Computed values

r2SCAN meta-GGA run on orthorhombic AuPdFe (Cmcm) finished: E_f = -0.05 eV per atom
r2SCAN meta-GGA run on tetragonal Cu3Ni12Fe (P4/mmm) finished: E_f = 0.01 eV per atom
r2SCAN meta-GGA run on cubic IrAlBa2O6 (Fm-3m) finished: E_f = -2.39 eV per atom
r2SCAN meta-GGA run on Sr3AuIn3Ge2 (P-62m) finished: E_f = -0.66 eV per atom
r2SCAN+U run on AgCu2SiF8 (P-1) finished: E_f = -2.27 eV per atom
r2SCAN meta-GGA run on CaLaAgGe (F-43m) finished: E_f = -0.60 eV per atom
r2SCAN+rVV10 run on monoclinic PuTh2Cs3Se6 (C2/m) finished: E_f = -1.82 eV per atom
r2SCAN+U run on tetragonal NiK3F6 (I4/m) finished: E_f = -2.64 eV per atom
r2SCAN+rVV10 run on monoclinic Cd2Rb2TeSe2 (C2/m) finished: E_f = -0.95 eV per atom
r2SCAN meta-GGA run on Li4Ge (P213) finished: E_f = -0.34 eV per atom
r2SCAN+rVV10 run on AuScSnTe3 (Cmcm) finished: E_f = -0.62 eV per atom
r2SCAN meta-GGA run on monoclinic La2TlIO8 (C2/m) finished: E_f = -1.88 eV per atom
r2SCAN meta-GGA run on orthorhombic Mg6LaSr (Amm2) finished: E_f = -0.04 eV per atom
r2SCAN+rVV10 run on rhombohedral Ho3NdNa4Te8 (R-3m) finished: E_f = -1.56 eV per atom
r2SCAN meta-GGA run on tetragonal Ir4TaCe2Si3 (P-4m2) finished: E_f = -1.03 eV per atom
r2SCAN meta-GGA run on orthorhombic RhLa3Ge (Pnma) finished: E_f = -0.74 eV per atom
r2SCAN meta-GGA run on alpha-ThSi2-type LaGe2 (I41/amd) finished: E_f = -0.75 eV per atom
r2SCAN meta-GGA run on tetragonal Ir2MgY3 (P4/mmm) finished: E_f = -0.64 eV per atom
r2SCAN meta-GGA run on orthorhombic TiSrSi2O7 (Cmcm) finished: E_f = -3.22 eV per atom
r2SCAN meta-GGA run on rhombohedral Ni2Co7Zr3 (R-3m) finished: E_f = -0.23 eV per atom
r2SCAN+rVV10 run on monoclinic C6H20Cl4N4 (C2/m) finished: E_f = -0.42 eV per atom
r2SCAN meta-GGA run on tetragonal Ba2TlO3Br (P4/nmm) finished: E_f = -2.12 eV per atom
r2SCAN+rVV10 run on orthorhombic RbGeCl5 (Imm2) finished: E_f = -1.39 eV per atom
r2SCAN+rVV10 run on cubic Bi12Ir4Ca (Im-3) finished: E_f = -0.14 eV per atom